monoclinic Zn7Ga2Ge3O16 (P2, monoclinic) | HSE06 | computed minimum direct band gap: 3.74 eV
orthorhombic ZrVIr (213) (Amm2, orthorhombic) | r2SCAN | specific surface energy: 2.6 J m-2
ThTaMoO6 (P21/c) | r²SCAN+U+rVV10 | largest atom-resolved magnetic moment: 1.66 μ_B | saturation magnetization: 0.00 T | energy change from FM to the most stable non-FM ordering: -3.7 meV per magnetic atom
tetragonal NaBaSnTaO6 (210) (P4/nmm, tetragonal) | r2SCAN (remark: may be polar) | specific surface energy: 1.4 J m-2
rhombohedral TcSi15N32 (R-3, rhombohedral) | harmonic phonons (r²SCAN, with PBEsol+U's Born charges) | r2SCAN frequency of the lowest optical mode at Γ (negative values denote imaginary frequencies): 223 cm⁻¹ | largest vibrational wavenumber at the Brillouin-zone centre (r2SCAN, LO shift omitted): 1009 cm⁻¹ | minimum r2SCAN phonon frequency at cell-doubling zone-boundary points (negative if imaginary): 185 cm⁻¹ | phonon ω_min (r2SCAN, negative if imaginary, else 0): 0 cm⁻¹ | highest frequency in the r²SCAN phonon dispersion: 1010 cm⁻¹ | mode-averaged phonon frequency ω_avg from the r2SCAN meta-GGA: 647 cm⁻¹
tetragonal Cs2KYH6 (102) (P4/mmm, tetragonal) | r2SCAN (remark: perhaps lowered by a distortion) | specific surface energy: 0.2 J m-2
Ag2Se (P21/c), element: Ag, temperature: 600, vacancies: 0 | PET-MAD corrected by r²SCAN, by classical dynamics | base-10 logarithm of the tracer self-diffusion coefficient of silver at 600 K with no defects introduced (value or upper bound): -4.61 log₁₀ of cm²/s | log₁₀ of the MD-simulated 600 K Ag ionic conductivity σ (defect-free lattice, DFT-corrected machine-learning potential, may be an upper limit): 0.74 S/cm | activation energy of silver self-diffusion in the defect-free crystal from molecular dynamics with a DFT-corrected interatomic potential: 0.10 eV
triclinic Rb2LiCuMg2Te3Se (P1, triclinic) | r²SCAN+rVV10 | modulus of rigidity (G): 13 GPa | Young's modulus: 34 GPa
tetragonal Pd17Tl7 (001) (P4/mmm, tetragonal) | r2SCAN (remark: on the Pd side of (001), next to Pd) | E_a(H2O(g) dissociative adsorption, r2SCAN): 0.37 eV | energy barrier for H2O dissociation from the molecularly adsorbed state (r²SCAN): 0.77 eV | transition-state energy E_TS for dissociative adsorption of H2O (r²SCAN): 0.37 eV | energy of dissociatively adsorbed H2O with adjacent fragments, using the r²SCAN functional: -0.11 eV
monoclinic LiCoP2O7 (C2, monoclinic) | r²SCAN+U | crystal density: 3.49 g/cm³ | energy relative to competing phases: 15 meV atom⁻¹
KSr2ZrCu3Zn (P3m1) | r²SCAN+rVV10 | mean surface energy of the equilibrium morphology: 0.52 J m-2 | Wulff area ratio A_{hkl}/A_total for the dominant form: 58 % | flatness of the Wulff polyhedron: 2.91 | equilibrium crystal shape (ECS) elongation: 1 | Wulff shape sphericity Ψ: 0.77 | 5 nm particle formation energy: 0.054 eV per atom
orthorhombic ordered NaTa0.5Nb0.5O2 (Pmma, orthorhombic) | r²SCAN+rVV10 | magnetic moment: 0.0 μB per atom
orthorhombic HoPd2Si (101) (Pnma, orthorhombic) | RPBE | C adsorption energy (RPBE): 2.70 eV | RPBE adsorption energy of CH3: 0.24 eV | ΔE_C* − ΔE_CH3* from RPBE: 2.46 eV
rhombohedral Ag8Ru8O27 (R3m, rhombohedral) | r2SCAN | modulus of rigidity (G): 82 GPa | Young's modulus: 208 GPa
monoclinic V2GeAs (P2_1/m, monoclinic) | r2SCAN | V/N: 16 Å³/atom
tetragonal Ta2WCo2Au2 (I4/mmm, tetragonal) | r2SCAN | formation energy: 0.0 eV per atom
RbAsS6 (P21/m) | r²SCAN+rVV10 | modulus of rigidity (G): 5 GPa | Young's modulus: 12 GPa
trigonal LuBiAsCl3 (P-3, trigonal) | r²SCAN+rVV10 | modulus of rigidity (G): 10 GPa | Young's modulus: 24 GPa
tetragonal Hf4Ru5Si (P4/mmm, tetragonal) | r2SCAN | crystal density: 12.97 g/cm³ | energy relative to competing phases: 65 meV atom⁻¹ | cohesion energy: 6.95 eV per atom | total DOS at the Fermi energy: 0.14 per eV per atom
triclinic TiTa6V12WS38 (P1, triclinic) | r2SCAN | crystal density: 4.63 g/cm³ | energy relative to competing phases: 22 meV atom⁻¹ | cohesion energy: 5.08 eV per atom
FePd6Pt4Cd (P4/mmm) | r2SCAN | B_0: 197 GPa
triclinic Cu5O5N (P-1, triclinic) | r²SCAN+U+rVV10 | energy change from FM to the most stable non-FM ordering: -50 meV per magnetic atom
orthorhombic MnAl2B (001) (Pmmm, orthorhombic) | r2SCAN | specific surface energy: 1.1 J m-2
orthorhombic cadmium pyroantimonate (Cd2Sb2O7) (Imma, orthorhombic) | the study of doping limits (r²SCAN+rVV10, against HSE06's band edges) | Fermi-level limit for hole doping, measured upward from the top of the valence band: 0.96 eV | n-type dopability limit below the conduction-band minimum (CBM): -1.41 eV